Computed values

Within HSE06 (partly with r2SCAN force constants) + T-matrix and Boltzmann transport, substitutional S in germanium (neutral point defects, number density 1·10²⁰ cm⁻³) (remark: the same calculation in r2SCAN missed its lab check; rough, as its electronic state depends on the k-points; the force constants are rough) is found to have a defect contribution to the mean phonon scattering rate at 0.5 THz of 0.20 ns⁻¹, a defect contribution to the mean phonon scattering rate at 1 THz of 4.1 ns⁻¹, a defect contribution to the mean phonon scattering rate at 1.5 THz of 35 ns⁻¹, a defect contribution to the mean phonon scattering rate at 2 THz of 89 ns⁻¹, a defect contribution to the mean phonon scattering rate at 3 THz of 38 ns⁻¹ and a defect contribution to the mean phonon scattering rate at 4 THz of 24 ns⁻¹.